DFT results

- monoclinic Cd3ZnSe4 (P21, monoclinic): r²SCAN a-axis lattice constant 7.376 Å, b lattice parameter 6.932 Å, cell parameter along the c axis 8.519 Å, mass density 5.478 g/cc, average distance from each atom to its closest neighbor 2.554 Å, angle β between the conventional lattice vectors a and c 90.03 degrees